{"formula": "TiN(111)–orthorhombic Hf0.5Zr0.5O2–TiN(111) sandwich structure with its oxygen content raised by 5.6 atoms/nm²", "case": "added O atom (bonded to 2 Ti at 2.01 to 2.20 Å and 2 Zr at 2.18 to 2.28 Å; 1.5 Å into the orthorhombic Hf0.5Zr0.5O2 from the electrode's outer plane that the polarization points away from) at interstitial O (1.5 Å into the orthorhombic Hf0.5Zr0.5O2 from the electrode's outer plane that the polarization points away from) in a stack", "xc": "r²SCAN ΔSCF", "remark": "atoms' shifts narrowly missed their lab check; one small model of the interface; the oxide has a head-to-head domain wall; includes a wider rearrangement of the stack; atoms move off their sites; the shift's zero is unsure by a few tenths of an eV", "O 1s core-level shift from the average 3–5.5 Å-from-metal line of undefected orthorhombic Hf0.5Zr0.5O2 [eV]": -1.26}
{"formula": "complex of F with a Ge dangling bond (three Ge neighbors) in the vicinity of the Ge(001)/GeO2 interface", "case": "at a depth of 0.8 Å in the Ge from interface 1", "xc": "DFT-r2SCAN", "remark": "one site in one model; the site was built around H, so may be tight; a lower structure may be missing; not checked against measurements", "E_b(F) at constant q = 0 (vs. free F atom, E_b > 0 means bound) [eV]": 4.43, "fluorine binding energy referenced to the free atom for a Fermi level at the germanium valence band edge (positive when bound) [eV]": 4.29, "fluorine binding energy referenced to the free atom for a Fermi level in the middle of the germanium band gap (positive when bound) [eV]": 4.16, "binding energy E_b with respect to a free F atom (E_F at the Ge CBM, E_b > 0 if bound) [eV]": 4.03}
{"formula": "monoclinic ZrO2", "sg": "P21/c", "case": "Sr on Zr's site, charge -1, spin 1/2, about C1 symmetry, nucleus: Zr with 7 O at 2.03 to 2.44 Å, 2.04 Å from the atom with the most spin", "xc": "r²SCAN on HSE06 geometries", "remark": "this charge is never the stable one", "⁹¹Zr quadrupole coupling constant C_Q [MHz]": 28.8, "net spin within the atom's Voronoi cell [electrons]": -0.016}
{"formula": "the reaction Rh(CH2CHCHCH2)(Cp)* → Rh(cyclo[CCHCHCHCH])(CH2CHCHCH2)* + H* on Rh(111) precovered with 1.9 (Cp) per nm²", "case": "1.57 nm² cell", "xc": "RPBE//rev-vdW-DF2", "TS energy vs. gas-phase reactant [eV]": 2.04, "E_TS(covered) − E_TS(clean), both relative to the gas phase [eV]": 1.92}
{"formula": "Ta substituting for Si at the (211) twin boundary in C11b WSi2", "case": "one solute atom per 0.85 nm²", "xc": "DFT-PBEsol", "remark": "not checked against measurements", "solute-induced change in the work of separation per solute atom in the Rice-Wang model, lowest-energy site on either fracture surface (negative = embrittling) [eV]": 0.62}
{"formula": "polar Pca2₁ phase of HfO2 with 6.25 cat.% Sc and compensating vacancies on 1.56% of O sites", "case": "in-plane cell vectors of the polar phase's (111) plane scaled by +2% biaxial strain, own orientation of lowest energy, one special quasi-random Hf30Sc2O63 cell", "xc": "r²SCAN+rVV10", "average Bader charge of Sc [e]": 2.12, "average Bader charge of Hf [e]": 2.73, "average Bader charge of O [e]": -1.37}
{"formula": "NbP", "sg": "I4_1md", "case": "freestanding nanowire (growth direction [100], diameter 1.71 nm), 48-atom Nb24P24 repeat unit", "xc": "PBEsol on rescaled r²SCAN geometries", "remark": "not checked against measurements", "energy per atom relative to the bulk crystal at 0 K [eV atom⁻¹]": 0.569, "excess energy normalized by the nominal surface area at 0 K [J/m2]": 2.47}
{"formula": "Ga in place of one Si atom 5.6 Å below the Si-terminated ZrSi2(021) surface", "case": "axes c < a < b", "xc": "rev-vdW-DF2", "remark": "this method missed its lab check on pure metals", "E_subst for Ga replacing Si, with μ(Ga) = E(GaH3, gas) − (3/2)E(H2, gas) and μ(Si) = E(solid Si) per atom [eV]": -1.23}
{"formula": "wurtzite GaN", "sg": "P63mc", "case": "Ca on Ga's site next to Fe on Ga's site, charge 0, spin 2, about Cs symmetry, nucleus: Fe with 4 N at 1.82 to 1.95 Å, part of the defect and with the most spin", "xc": "r²SCAN on HSE06 geometries", "net spin within the atom's Voronoi cell [electrons]": 3.405}
{"formula": "As substitution for Si at the Si-terminated CoSi2(111) ∥ N-terminated wurtzite AlN(000-1) CSL interface", "case": "1.10 nm² of interface per solute atom, surface cell ratio 9:13, relative rotation 13.9°, residual AlN strain 0.7% / 0.7%", "xc": "RPBE", "remark": "the same calculation in r2SCAN missed its lab check; an idealized interface, with no sites tried inside the AlN; the conductor would break within itself first", "Δ(2γ_int) per solute atom in the Rice-Wang model, solute on the CoSi2 fracture surface (negative = embrittling) [eV]": -0.96}
{"formula": "amorphous SiO2 on amorphous InGaZnO4 (model 2)", "case": "added Al atom (bonded to 4 O at 1.74 to 1.84 Å; 6.5 Å into the amorphous InGaZnO4 from the other interface) at Al on Ga's site with added H (charge +1; 6.3 Å into the amorphous InGaZnO4 from the interface) in a stack", "xc": "r²SCAN ΔSCF on HSE06 geometries", "remark": "atoms' shifts narrowly missed their lab check; one small model of the interface; includes a wider rearrangement of the stack", "Al 2p BE vs. amorphous InGaZnO4 VBM (calibrated to one measured line) [eV]": 72.10}
{"formula": "MgAl2O4 spinel", "sg": "Fd-3m", "case": "Re on Al's site", "xc": "DD-RSH-CAM", "zero-phonon energy for hole capture at a centre of charge 0 [eV]": 6.07, "reorganisation energy λ for hole capture by a centre of charge 0 [eV]": 1.19, "average phonon energy for hole capture in charge state 0 [meV]": 86, "lower bound to the Huang-Rhys S factor for hole capture at a centre in charge state 0": 13.9, "classical barrier ΔE_b for non-radiative hole capture in the 0 charge state [eV]": 4.98, "PL peak position for radiative hole capture by the 0 charge state [eV]": 4.88}
{"formula": "Si(110), with one H on each top Si atom", "case": "etch step (*Si)Si(OH)3 + H2O(g) + NH3(g) → *SiH + NH3(g) + Si(OH)4(g) (H2O breaking the last Si-Si back bond, with NH3 as the proton's relay; once the site has reacted with 2 H2O), 1.25 nm² cell", "xc": "HSE06-D3(BJ)//r²SCAN+rVV10 with a CCSD(T) cluster correction", "remark": "not checked against measurements; may include the relief of strain in an etched pit", "E_rxn (non-interacting products minus non-interacting reactants) [eV]": -2.45, "reaction energy from separated reactants to adsorbed products [eV]": -3.21, "ΔE for desorbing both volatile reaction products [eV]": 0.76}
{"formula": "Ge", "case": "point defect Ti_i, at the measured lattice, charge +2, spin 1, about C3v symmetry, nucleus: Ge with 4 Ge at 2.43 to 2.52 Å and 1 Ti at 2.61 Å, 2.61 Å from the atom with the most spin", "xc": "DFT-HSE06", "remark": "the isotropic part lacks core polarization", "⁷³Ge A-tensor principal component with the smallest absolute value [MHz]": 1.25, "⁷³Ge hyperfine principal value A_2 (ordered by magnitude) [MHz]": 1.25, "largest-magnitude principal value of the ⁷³Ge hyperfine tensor [MHz]": 2.46}
{"formula": "bare NiO(100)", "case": "etch step SOCl2(g) → Cl (on 1 Ni) + SOCl (on 2 Ni and 1 O), with the surface's Ni-O parted (SOCl2 breaking its S-Cl bond), 1.38 nm² cell", "xc": "r²SCAN+rVV10", "remark": "not checked against measurements; no Hubbard U; the path starts from an adduct; the saddle covers only a later part of the step; the saddle may be that of another motion", "energy barrier from the start of the reaction path [eV]": 0.71, "transition-state energy vs. reactants at infinite separation [eV]": -1.38}
{"formula": "Al7BN8", "sg": "Cm", "case": "W on B's site, an ordered alloy", "xc": "DFT-r2SCAN", "remark": "this charge state isn't settled", "d_NN(W–N) at q = 0 [Å]": 2.06, "distance of the W atom from the lattice site, charge 0 [Å]": 0.29}
{"formula": "gaseous Te(NHMe)(NEtMe)⁻", "case": "doublet, anion of: (ethylmethylamido)(methylamido)tellurium", "xc": "ωB97X-D3(BJ)", "min. Te-N distance (centre to ligand) [Å]": 2.195, "longest Te–N distance from the central atom to a ligand [Å]": 2.238, "θ_N-Te-N [degrees]": 153}
{"formula": "ordered inverse spinel Zn2SnO4", "sg": "P4_122", "case": "point defect As_Zn, 4a site, CN = 6 (O), d_avg = 2.13 Å", "xc": "DD-RSH-CAM", "remark": "the host's gap may be too wide", "E(3+/+) - E_VBM [eV]": 3.42, "E_CBM - E(3+/+) [eV]": 1.36}
{"formula": "the reaction Cu(acac)2* + H* → Cu(acac)* + Hacac* on Al-terminated θ-CuAl2(001) precovered with 16.4 H per nm²", "case": "1.83 nm² cell, Hacac: acetylacetone (enol), acac: acetylacetonate", "xc": "r²SCAN+rVV10//rev-vdW-DF2", "remark": "the same calculation in rev-vdW-DF2 missed its lab check on clean surfaces' barriers; the surface itself rearranges; the layer rearranges into a higher form than its reference, and a lower one may exist; may include a further rebuilding of the surface; the clean surface was searched harder than the layer; only an estimate, as no saddle converged; it binds differently on the clean surface; the clean surface's cell may differ in width; further bonds break past the saddle", "E_TS(covered) − E_TS(clean), both relative to the gas phase [eV]": -0.19}
{"formula": "dipolar dissociation (DD) channel e⁻ + OsOCl4 → Cl⁻ + [OsOCl3]⁺ + e⁻ (gas phase)", "xc": "CCSD(T)//ωB97X-D3(BJ)", "remark": "not checked against measurements; some of this molecule's thresholds have a large triples correction", "thermochemical threshold E_th(0 K) [eV]": 8.12}
{"formula": "the reaction Ni(PF3)4(g) + 2 SiH2I2(g) → NiSi(s) + SiI4(g) + 4 PF3(g) + 2 H2(g)", "xc": "rev-vdW-DF2", "remark": "this method missed its lab check, putting depositions too far uphill", "reaction energy (electronic) [eV]": 0.70, "free energy of reaction, ΔG_r, at 200 °C and a partial pressure of 1 bar for each gas [eV]": -2.21, "free energy of reaction, ΔG_r, at 300 °C and a partial pressure of 1 bar for each gas [eV]": -2.75, "free energy of reaction, ΔG_r, at 400 °C and a partial pressure of 1 bar for each gas [eV]": -3.29}
{"formula": "NbAs", "sg": "I41md", "case": "free-standing 1.73 nm thick (100) film, 10 atomic layers, 300 K, current along [010]", "xc": "PBEsol on rescaled r²SCAN geometries", "remark": "not checked against measurements; functionals differ widely on its moments; very sensitive to the Fermi level", "ballistic conductance per unit width G/W [G₀/nm]": 4.12, "ballistic conductance per unit area [×10¹⁵ S/m²]": 0.186, "ratio of ballistic conductance per cross-sectional area to that of the bulk": 3.42, "fraction of bulk conductivity at the same constant scattering time": 1.35}
{"formula": "bare monoclinic HfO2(-111)", "case": "Sn atom (bonded to 4 N, and to 2 O of the surface) of intact adsorbed Sn(NMe2)4, coverage 0.76 per nm²", "xc": "HSE06 ΔSCF on r²SCAN+rVV10 geometries", "remark": "its lab check passed, but had no case like this; its calibration, in a metal, may not carry over", "BE(Sn 3d5/2) relative to E_vac of the surface prior to adsorption (single-line experimental calibration) [eV]": 491.20}
{"formula": "(101) surface of α-cristobalite SiO2 with 4.9 Q³ silanols/nm²", "case": "band of the O-H stretch of hydrogen-bonded OH bonded to Hf and Si (one mode per cell) at the reacting site before the step O-HfCl3* + H2O2 → O-HfCl2(OOH)* + HCl (earlier: HfCl4 binds at O-H and loses Cl as HCl), cell area 1.6 nm²", "xc": "HSE06-D3(BJ)", "remark": "such values missed their lab check in r2SCAN+rVV10", "harmonic wavenumber [cm⁻¹]": 3656}